{"compound": "amorphous SiO2 with 4.1 OH per nm²", "system": "reaction O-H* + Mo(C6H6)2 → O-Mo(C6H6)(C6H6·H)* at a full inhibitor layer of acetic acid (bound by AcOH + OH* → C2H3O2* + H2O; 3.4 per nm²), less one molecule per cell,, 1.45 nm² cell, gas at 10 Pa", "method": "transition-state theory on rev-vdW-DF2//r²SCAN+rVV10", "remark": "not checked against measurements; an unconfirmed saddle; one patch of a glass that a learned potential made; the slab has a lower form; with estimated vibrations", "log10 k_fwd (k_fwd in s⁻¹, adsorbed reactant) at 250 °C": -3.2}